Computed values

Within r²SCAN, a CrSc2H6(111) slab (space group Fm-3m, no. 225) (film thickness 11.2 Å) is found to have an electron affinity of 2.2 eV.
Within PBEsol, a Bi2SSe2(001) slab (space group Pnma, no. 62) (film thickness 11.2 Å) is found to have an electron affinity of 4.2 eV.